Simulation summary

Within phonons alone in r2SCAN, at 300 K, Zr2HfN (Cmc2_1) is found to have an electronic mean free path ℓ at room temperature calculated with r²SCAN of 3.9 nm.

W5Ta2 (R-3m) was studied in phonons alone in r2SCAN, at 300 K, where its electronic mean free path ℓ at room temperature calculated with r²SCAN equals 24.7 nm.